Task: estimate the r2SCAN+rVV10 result for monoclinic K5OCl [#15].
Answer: volume 39 Å³ per atom

Task: estimate the r2SCAN+rVV10 result for monoclinic CuCl5 [#10].
Answer: volume 23 Å³ per atom

Q: What does r²SCAN give for rhombohedral ScTa2Mn9 [#166]?
A: The volume is 15 Å³ per atom.

Task: estimate the r2SCAN+rVV10 result for monoclinic La6P5 [#12].
Answer: volume 30 Å³ per atom

Q: What does r²SCAN give for orthorhombic Ca2Ag3Zn4 [#69]?
A: The volume is 20 Å³ per atom.

Task: estimate the r2SCAN+rVV10 result for orthorhombic CsAgCu2Cl4 [#23].
Answer: volume 27 Å³ per atom

Q: What does r²SCAN give for hexagonal ScNi2In [#194]?
A: The volume is 16 Å³ per atom.

Q: What does r²SCAN give for orthorhombic ScIr2Si4 [#62]?
A: The volume is 15 Å³ per atom.